Calculated properties

collision-limit rate theory on PW6B95-D3(BJ)//ωB97X-D3(BJ) run on the gas-phase protolysis Zr(NH2)2F2 + NH3 → Zr(NH2)3F + HF (remark: the same calculation in ωB97M-V missed its lab check on rates; no saddle was found, and the real rate may be far lower) finished: upper-bound log₁₀[k∞(100 °C)/(cm³ molec⁻¹ s⁻¹)] = -26.1, upper-bound log₁₀[k∞(200 °C)/(cm³ molec⁻¹ s⁻¹)] = -22.6, upper-bound log₁₀[k∞(300 °C)/(cm³ molec⁻¹ s⁻¹)] = -20.2, upper-bound log₁₀[k∞(400 °C)/(cm³ molec⁻¹ s⁻¹)] = -18.5
HSE06-D3(BJ)//r²SCAN+rVV10 with a CCSD(T) cluster correction run on hydrogen-terminated 4H-SiC(0001) with one Si-H bond per top-layer Si atom, etch step (*C)3Si• + BCl3(g) → (*C)3SiCl + BCl2(g) (the dangling bond taking Cl from BCl3), 0.98 nm² cell (remark: this method missed its lab check on barriers; on the hexagonally stacked one of this polytype's two terraces; semilocal DFT tends to lower or remove radicals' barriers) finished: activation energy from the adsorbed state = 0.76 eV, transition-state energy minus the sum of the isolated reactant energies = 0.39 eV, reverse activation barrier with respect to the adsorbed final state = 0.60 eV, effective barrier (largest energy rise from an earlier to a later state along the pathway, including desorption) = 0.76 eV
HSE06 ΔSCF on r²SCAN+rVV10 geometries run on C-type (bixbyite) Y2O3(111) without adsorbates, F atom (in F5Mo; bonded to Mo; F-Mo 1.86 Å) of reacted MoF6 (split into F5Mo (on O and Y) and F (on Y)), coverage 0.52 per nm² (remark: its lab check passed, but had no case like this; other products may be lower; less sure, as electrons probably drifted into a level that the hole pulls down) finished: F 1s binding energy (referenced to the vacuum level of the adsorbate-free surface, calibrated to one measured line) = 689.84 eV
r2SCAN meta-GGA run on diamond (Fd-3m) with 1.56% of the C atoms replaced by Al (2.8×10²¹ cm⁻³), periodic array of neutral dopants, at the undoped r2SCAN lattice finished: mean linear eigenstrain of the cell = 0.944 %, relative change in lattice parameter per unit dopant concentration = 3.41 Å³
HSE06 hybrid DFT run on non-crystalline ZrO2 layer over a non-crystalline Al2O3 underlayer, Zr atom (bonded to 6 O at 2.05 to 2.60 Å; 2.1 Å from the defect's centre; 1.6 Å into the amorphous ZrO2 from the interface) at an O vacancy (charge 0; 1.8 Å into the amorphous ZrO2 from the interface) in a stack (remark: one small model of the interface) finished: IAO partial charge on Zr in the ground state = 1.32 e
HSE06 ΔSCF on r²SCAN+rVV10 geometries run on (0001) surface of β-Si3N4 with NH2 and NH coverages of 6.0 and 6.0 nm⁻², surface N atom (bonded to 2 H and Si, and to Zr of the adsorbate; 0.2 Å above the adsorbate-free surface's top heavy atom) beside the adsorbed product of the step N-H* + Zr(NEtMe)4 → N-Zr(NEtMe)3* + HNEtMe, coverage 0.67 per nm² (remark: its lab check passed, but had no case like this; the product may have lower forms) finished: N 1s binding energy (referenced to the vacuum level of the adsorbate-free surface, calibrated to one measured line) = 402.54 eV, N 1s binding energy shift relative to the substrate peak = 2.10 eV
LAK on r²SCAN geometries run on amorphous Ga-Zn-O with Ga:Zn = 1:1, O atom (bonded to 2 Ga and 2 Zn; 3.38 Å from the defect) at an O vacancy holding two H (charge +2; as one H on metal and a hydroxyl; the missing O was bonded to 2 Ga and 1 Zn; nearest metals Ga at 1.5 Å, Zn at 2.4 Å, Ga at 2.5 Å, Zn at 3.1 Å and Zn at 3.3 Å) (remark: such values missed their lab check; a learned potential made the glass; the sign means little, as η is near 1) finished: ¹⁷O quadrupolar coupling constant C_Q = -1.89 MHz
ωB97M-V//r²SCAN+rVV10 run on GaF3(01-12) surface with one added formula unit of GaF3, ligand transfer F* + SiCl2(CH3)2 → Cl* + SiFCl(CH3)2, which hands Cl to the added Ga atom (originally bonded to 6 F), 2.01 nm² cell (remark: not checked against measurements) finished: adsorption energy before reaction (negative if bound) = -1.03 eV, reaction energy with products still adsorbed, relative to the separated reactants = -0.41 eV, energy change of reaction at infinite separation of reactants and products, using the lowest-energy form of the surface found = -0.81 eV